Simulation summary

Hf2TiN3 (P21/m) was studied in rMS-RPBEl, where its density of states within about 0.4 eV of the Fermi level equals 0.343 states/eV per atom.
the GaAlBAs<sub>3</sub> (010) surface (Cm) (9.4 Å slab) was studied in HLE17, where its ionization potential equals 6.33 eV.
the Sn<sub>5</sub>SSe<sub>4</sub> (100) surface (I4/mmm) (8.4 Å slab) was studied in LDA, where its electron affinity equals 3.95 eV.
A (100) film of WCo<sub>3</sub> (t<sub>film</sub> ≈ 8 Å, surface ∥ parent {0001}_hex, Ir replacing the outermost Co) was studied in LDA, where its calculated band gap equals 0.00 eV.